Calculated properties

GeS₂ [P3̄m1, trigonal] was studied in DFT-HSE06, where its calculated smallest direct gap equals 2.02 eV and its calculated energy gap including spin-orbit interaction equals 1.48 eV. Experiment gives GeS2 (amorphous) an optical gap of 3.07 eV (298 K, Tauc gap).
Within DFT-HSE06, Mg₂Cd₂TeS₃ [Pmn2₁, orthorhombic] is found to have a calculated smallest direct gap of 2.82 eV and a calculated energy gap including spin-orbit interaction of 2.71 eV.
Within r²SCAN+rVV10, CsSc₃Te₅ [P2₁/m, monoclinic] is found to have a calculated smallest direct gap of 0.60 eV.
Within DFT-HSE06, Li3Bi3Te2O12 [Ia-3d] is found to have a calculated smallest direct gap of 4.46 eV and a calculated energy gap including spin-orbit interaction of 3.68 eV.
Within DFT-HSE06, Si(CN2)2 [I4122] is found to have a calculated smallest direct gap of 5.47 eV.
Within DFT-HSE06, CoGa₃Si₂O₁₀ [P2₁2₁2, orthorhombic] is found to have a calculated smallest direct gap of 4.11 eV.
Within DFT-HSE06, Ba₃AgSbO₆ [R3̄c, rhombohedral] is found to have a calculated smallest direct gap of 3.93 eV and a calculated energy gap including spin-orbit interaction of 3.54 eV.
Lu₂O₂Se [P3̄m1, trigonal] was studied in DFT-HSE06, where its calculated smallest direct gap equals 3.14 eV and its calculated energy gap including spin-orbit interaction equals 2.89 eV.
RaSiTeSe2 [Pnma] was studied in DFT-r2SCAN, where its calculated smallest direct gap equals 1.94 eV.
CoAl₃O₆ [Ia3̄, cubic] was studied in DFT-r2SCAN, where its calculated smallest direct gap equals 2.05 eV.
RbGaGe₄Se₁₀ [I4̄, tetragonal] was studied in DFT-HSE06, where its calculated smallest direct gap equals 2.89 eV and its calculated energy gap including spin-orbit interaction equals 2.71 eV.
Within DFT-HSE06, cubic spinel ZnIn₂O₄ is found to have a calculated smallest direct gap of 2.97 eV and a calculated energy gap including spin-orbit interaction of 2.95 eV.
Within HSEsol, LiAsO₃ [C2/c, monoclinic] is found to have a calculated smallest direct gap of 5.61 eV, a calculated energy gap including spin-orbit interaction of 5.47 eV, a ρ of 3.77 g/cm3 and an energy above the lowest-energy combination of other phases of 58 meV/atom. Experimentally, LiAsO3 (C2/c) has a density of 3.66 g/cm³ (single crystal, pycnometry).
MgZrF6 [Fm-3m] was studied in DFT-HSE06, where its calculated smallest direct gap equals 9.15 eV.
Within DFT-HSE06, CmTi2O6 [C2/m] is found to have a calculated smallest direct gap of 1.67 eV.
Na₃Er₂IrS₆ [C2/m, monoclinic] was studied in DFT-HSE06 (remark: 4f levels left out), where its calculated smallest direct gap equals 2.98 eV and its calculated energy gap including spin-orbit interaction equals 2.89 eV.
HfPdGe [F-43m] was studied in DFT-HSE06, where its calculated smallest direct gap equals 2.02 eV and its calculated energy gap including spin-orbit interaction equals 0.79 eV.
Within DFT-HSE06, Rb₂Os₂O₉ [C2/m, monoclinic] is found to have a calculated smallest direct gap of 2.56 eV.
Within DFT-HSE06, IrPO4 [Cmcm] is found to have a calculated smallest direct gap of 2.83 eV and a calculated energy gap including spin-orbit interaction of 2.90 eV.
Within DFT-r2SCAN, KF [Fm3̄m, cubic] is found to have a calculated smallest direct gap of 6.92 eV. In the lab, KF (Fm-3m) shows a band gap of 10.5 eV.
GaAl₂BO₆ [Pnma, orthorhombic] was studied in DFT-HSE06, where its calculated smallest direct gap equals 6.44 eV, its calculated energy gap including spin-orbit interaction equals 6.36 eV, its ρ equals 4.49 g/cm3 and its energy above the lowest-energy combination of other phases equals 23 meV/atom.
CeTbSe3 [Fddd] was studied in DFT-HSE06 (remark: 4f levels left out), where its calculated smallest direct gap equals 2.44 eV and its calculated energy gap including spin-orbit interaction equals 2.33 eV.
Within DFT-HSE06, CaWN₂ [P6₃/mmc, hexagonal] is found to have a calculated smallest direct gap of 1.67 eV and a calculated energy gap including spin-orbit interaction of 0.68 eV.
Within DFT-HSE06, GaSbO4 [P21212] is found to have a calculated smallest direct gap of 3.41 eV.